## silanol-terminated SiO2 (α-cristobalite, (101) face) with 4.9 single ≡Si–OH sites per nm², C atom (in C8H23HfN4; bonded to 2 H, N and C; one of 2 alike) of the adsorbed product of the step O-Hf(NEtMe)3* + Me2NNH2 → O-Hf(NEtMe)2(NHNMe2)* + HNEtMe (earlier: Hf(NEtMe)4 binds at O-H and loses NEtMe as HNEtMe), coverage 0.61 per nm²
r2SCAN on r2SCAN+rVV10 geometries results
remark: the product may have lower forms
C Bader charge (ground state): 0.39 e
Bader atomic charge q(C) in the core-hole final state, hole charge counted: -0.74 e
number of electrons gained by the adsorbate on core-hole formation from Bader analysis, which overestimates the charge transfer: 0.07

## clean Ru(0001), C atom (bonded to 3 H and Pt, and to Ru of the surface; one of 2 alike) of intact adsorbed Pt(MeCp)Me3, coverage 0.99 per nm²
r2SCAN on r2SCAN+rVV10 geometries results
remark: partly dissociated, with a bond stretched by over 18%; at best metastable, as a reacted form is lower
C Bader charge (ground state): -0.20 e
Bader atomic charge q(C) in the core-hole final state, hole charge counted: -1.08 e
number of electrons gained by the adsorbate on core-hole formation from Bader analysis, which overestimates the charge transfer: 0.70
spread of the C 1s initial-state shifts across like atoms (highest minus lowest): 0.07 eV

## aminated m-HfO2(001) with 3.8 bridging NH2/nm² and 3.8 bridging OH/nm², C atom (bonded to 2 C and N) of intact adsorbed aniline, coverage 0.95 per nm²
r2SCAN on r2SCAN+rVV10 geometries results
remark: the surface is metastable, as it has a lower form
C Bader charge (ground state): 0.32 e
Bader atomic charge q(C) in the core-hole final state, hole charge counted: -0.87 e
number of electrons gained by the adsorbate on core-hole formation from Bader analysis, which overestimates the charge transfer: 0.11

## bare Mo(110), C atom (bonded to H and 2 C, and to Mo of the surface) of intact adsorbed (benzene)(1,3-cyclohexadiene)ruthenium, coverage 0.89 per nm²
r2SCAN on r2SCAN+rVV10 geometries results
remark: partly dissociated, with a bond stretched by over 18%
C Bader charge (ground state): -0.26 e
Bader atomic charge q(C) in the core-hole final state, hole charge counted: -1.17 e
number of electrons gained by the adsorbate on core-hole formation from Bader analysis, which overestimates the charge transfer: 0.85

## bare Si(100) in the p(2×2) buckled-dimer reconstruction, C atom (bonded to 3 H and C) of intact adsorbed Pt(MeCp)Me3, coverage 0.85 per nm²
r2SCAN on r2SCAN+rVV10 geometries results
remark: partly dissociated, with a bond stretched by over 18%; at best metastable, as a reacted form is lower
C Bader charge (ground state): 0.00 e
Bader atomic charge q(C) in the core-hole final state, hole charge counted: -1.14 e
number of electrons gained by the adsorbate on core-hole formation from Bader analysis, which overestimates the charge transfer: 0.17

## bare (0001) surface of α-Al2O3, C atom (bonded to N and 3 C; C-N 1.46 Å, C-C 1.54 to 1.55 Å) of intact adsorbed W(NtBu)2(NMe2)2, coverage 0.73 per nm²
r2SCAN on r2SCAN+rVV10 geometries results
C Bader charge (ground state): 0.41 e
Bader atomic charge q(C) in the core-hole final state, hole charge counted: -0.66 e
number of electrons gained by the adsorbate on core-hole formation from Bader analysis, which overestimates the charge transfer: 0.20